Calculated properties

We ran DFT (PBE) on FeCoPd2 (space group Fm-3m) (cell parameters taken from FeCoMn2) and found that its computed band gap is 0.00 eV.
When a sheet of Sb2SeTe2 (both in-plane lattice constants changed by +1.5%) is calculated with hybrid DFT (HSE06), the computed band gap is 1.05 eV.